{"formula": "Si: silicon with 2 B and 1 Pt added, and 1 Si removed, in charge state −2, structure 46be5a", "xc": "PBEsol", "energy relative to the initial configuration [eV]": -1.19}